Calculated properties

crystal  space group  theory  remark  static dielectric constant
Mg4MnTe4Se  I-4  r²SCAN+rVV10 and HSE06  -  7.3
Cu2P7  C2/m  DFT (r2SCAN)  -  13.1
Bi3InSn2Se8  C2/m  r²SCAN and r²SCAN+rVV10  -  52.8
K2SrP2O7  P21/c  DFT (r2SCAN)  -  7.5
Na2MnP2O7  P-1  r²SCAN+U and HSE06  -  8.9
L-SbOF  Pnma  r²SCAN and r²SCAN+rVV10  -  19.2
C4H20MnN2O10S2  P-1  r²SCAN+U+rVV10 and HSE06  -  5.4
CdI2-type GeI2  -  r²SCAN and r²SCAN+rVV10  -  42.5
GdVO4  I41/amd  PBEsol+U  -  12.4
KIrF6  R-3  r²SCAN and HSE06  -  5.5
BaCuFeF7  Cc  r²SCAN+U and HSE06  -  10.7
Y2Si(PO4)2(P2O7)  P21212  DFT (r2SCAN)  -  6.1
NiHfTeO6  P-31c  r²SCAN+U and HSE06  -  12.8
Gd5V2O12  C2  r²SCAN+U and HSE06  -  18.4
SrMgP3O2N5  P21/c  DFT (r2SCAN)  -  9.9
RbPdF3  Pm-3m  r²SCAN and HSE06  -  7.2
Y2MoO5  Pnma  r²SCAN+U and HSE06  -  16.9
ternary skutterudite Ge3Ir2S3  -  DFT (r2SCAN)  -  16.9
scheelite-type ScVO4  I41/a  DFT (r2SCAN)  -  21.8
Ba3WO6  P-1  DFT (r2SCAN)  -  22.6
Ruddlesden–Popper KLaTiO4  -  DFT (r2SCAN)  -  23.8
BaGe2P2  P42mc  DFT (r2SCAN)  -  18.4
KNbF6  P42/mcm  DFT (r2SCAN)  has imaginary modes  7.8
bowieite (Rh2S3)  -  DFT (r2SCAN)  -  21.9
Ba2La2Se5  Cmce  r²SCAN and r²SCAN+rVV10  -  17.2
LiScGe2O6  P21/c  DFT (r2SCAN)  -  10.2
MgSc2F8  C2/m  DFT (r2SCAN)  -  7.8
SrBi2SnO6  R3  DFT (r2SCAN)  -  37.2
CsVP2S7  C2  r²SCAN and HSE06  -  9.5
SrCa3Mn2O8  P4mm  r²SCAN+U and HSE06  -  23.4
C20H18F4N2NiO6  P-1  r²SCAN+rVV10 and HSE06  -  3.3
AlW2MoO8  P2/c  r²SCAN+U and HSE06  -  18.2